We ran AM05 on AgCa₂GaSe₄ (space group I4̄2m) and found that its calculated bandgap is 1.34 eV. We ran PBEsol on SrCa₄O₅ (space group C2/m) (under biaxial strain of +1.6% in the (001) plane, other dimensions fixed) and found that its static dielectric constant ε0 is 19.8. We ran PET-OMat-S (machine-learned potential) on GaAl2P2Sb (space group I-4m2) (at 2 GPa) and found that its volume per atom is 23.1 Å^3/atom. We ran PBEsol on Na₇TaO₆ (space group R3) and found that its polycrystalline shear modulus in the Voigt-Reuss-Hill approximation is 13.28 GPa, its E_VRH is 37.42 GPa, its C11 is 89.41 GPa, its C12 is 79.22 GPa and its C13 is 44.01 GPa. We ran r2SCAN on Ge₄S₂SeTe (space group Cm) (under 1.5 GPa) and found that its volume per atom is 22.6 Å^3/atom. We ran rVV10 on TiSn₃Se₈ (space group P2/m) and found that its minimum optical phonon frequency ω_min at the Γ point (imaginary modes negative) is -82.17 cm⁻¹. When SrPbMg₂O₂S₂ (space group P3m1) is calculated with r²SCAN+rVV10, the average electron effective mass is 0.40 m0. When HfWSi₂C₄ (space group P3m1) is calculated with r2SCAN, the density of electronic states g(E) within roughly 0.2 eV on either side of the Fermi level is 0.300 states/eV per atom. We ran HISS+SOC on NaLiSn₂Br₆ (space group R3) (at the lattice parameters of NaLiSn₂Cl₆) and found that its calculated bandgap is 3.15 eV. We ran HSE06 on Zr₂N₂Se (space group P6₃/mmc) ((0001)-plane biaxial strain: -1%) and found that its volume per atom is 14.9 Å^3/atom. We ran r2SCAN on Ti₂W (space group I4/mmm) and found that its density of electronic states g(E) within roughly 0.2 eV on either side of the Fermi level is 1.592 states/eV per atom and its mean carrier speed at the Fermi energy is 2.805 10⁵ m/s. We ran r2SCAN on K₄STe (space group R3̄m) and found that its minimum optical phonon frequency ω_min at the Γ point (imaginary modes negative) is 53.36 cm⁻¹, its κl,avg (300 K) is 1.385 W/(m·K), its lattice contribution to the thermal conductivity normal to the c axis at 300 K is 1.382 W/(m·K), its lattice thermal conductivity parallel to c (300 K) is 1.390 W/(m·K) and its directionally averaged lattice thermal conductivity at 300 K without isotope scattering is 1.391 W/(m·K). We ran r2SCAN on TaIr5 (space group Cmmm) and found that its cell length a is 3.884 Å, its lattice constant b is 11.64 Å, its lattice parameter c is 3.891 Å, its mass density is 21.56 g cm⁻³, its average nearest-neighbor distance is 2.708 Å and its min. Ta–1NN distance is 2.707 Å. We ran r2SCAN on Sc2HfIn3 (space group P4/mmm) and found that its cell length a is 3.165 Å, its mass density is 7.760 g cm⁻³, its average nearest-neighbor distance is 3.122 Å and its mean nearest-neighbour (NN) distance of hafnium for a coordination number of 12 is 3.134 Å. We ran PBEsol on YNiGe (space group P6₃/mmc) (remark: without LO-TO splitting) and found that its highest phonon wavenumber at q = 0 (without LO–TO splitting) is 243 cm⁻¹. When SnPb₃SeTe₃ (space group R3m) is calculated with PBEsol, the formation energy per atom is -0.39 eV/atom. When K2NbAsO6 (space group Fm-3m) is calculated with r2SCAN (remark: without LO-TO splitting), the highest phonon wavenumber at q = 0 (without LO–TO splitting) is 849 cm⁻¹. We ran PBEsol on In₃SbS₂ (space group Fmmm) and found that its volume per atom is 23.9 Å^3/atom. When calcium fluorotitanate (CaTiF₆) (space group Fm3̄m) (under uniaxial strain of +1% in the [110] direction) is calculated with LDA, the calculated Eg^dir is 4.881 eV. When AgGe (space group Cmcm) is calculated with OFR2, the density of electronic states g(E) within roughly 0.2 eV on either side of the Fermi level is 0.354 states/eV per atom. When HfZrSnC (space group P3̄m1) is calculated with HSE06, the minimum optical phonon frequency ω_min at the Γ point (imaginary modes negative) is 61.56 cm⁻¹. When Cd₂LaZn₃ (space group P6/mmm) (at the lattice parameters of Mg₂LaZn₃) is calculated with r2SCAN, the average nearest-neighbor distance is 2.835 Å and the Cd-site bond length averaged over the 6 nearest neighbours is 2.751 Å. When Rb₂CaZnF₆ (space group Fm3̄m) is calculated with AK13 (remark: doubtful), the harmonic average of the effective mass of holes over crystal directions is 2.457 m0. When dibarium nitride (Ba₂N) (space group P4/nmm) (at the lattice parameters of Ba₂O) is calculated with HSE06, the minimum optical phonon frequency ω_min at the Γ point (imaginary modes negative) is 28.56 cm⁻¹. When RuCuGa (space group P4/nmm) is calculated with HSE06, the minimum optical phonon frequency ω_min at the Γ point (imaginary modes negative) is 75.55 cm⁻¹. When Ba₆InGaO₁₀ (space group I4̄2m) ((001)-plane biaxial strain: +1.5%) is calculated with r2SCAN (remark: without LO-TO splitting), the highest phonon wavenumber at q = 0 (without LO–TO splitting) is 625 cm⁻¹. We ran PBEsol on Rb₃AlH₆ (space group Fm3̄m) and found that its polycrystalline shear modulus in the Voigt-Reuss-Hill approximation is 9.27 GPa, its E_VRH is 24.46 GPa, its C11 is 49.13 GPa, its C12 is 9.29 GPa and its C44 is 5.24 GPa. We ran r2SCAN on Y₂In₂GaN₅ (space group R3̄m) (under biaxial strain of -2.25% in the (101̄0) plane, other dimensions fixed) (remark: without LO-TO splitting) and found that its highest phonon wavenumber at q = 0 (without LO–TO splitting) is 632 cm⁻¹. We ran r2SCAN on Ge₅SiN₈ (space group F4̄3m) and found that its average electron effective mass is 0.36 m0. We ran BEEF-vdW on alpha-TiPt (+1.12% [100]/[010] shear strain) (remark: without LO-TO splitting) and found that its highest phonon wavenumber at q = 0 (without LO–TO splitting) is 242 cm⁻¹. When HfZn₃ (space group Pm3̄m) is calculated with HISS, the minimum optical phonon frequency ω_min at the Γ point (imaginary modes negative) is 116.4 cm⁻¹. When RbCsO (space group F-43m) is calculated with r2SCAN, the formation energy per atom is -1.07 eV/atom.